Simulation summary

When Al2HfTa2 [P4/mbm, #127] is calculated with DFT (r2SCAN), the cell volume per atom is 17.6 Å³ per atom.